- clean (100) surface of TiN, C atom (in CH3; bonded to 3 H, and to Ti of the surface) of the adsorbed product of the step InMe3 → InMe2* + Me*, coverage = 0.86/nm2: PBEsol ΔSCF on r2SCAN+rVV10 geometries (remark: not checked against measurements; the product may have lower forms) E$_B$(C 1s) + Φ(adsorbate-free surface) − E$_B$(C 1s, C bonded to 3 H and In in gas-phase InMe3) -3.64 eV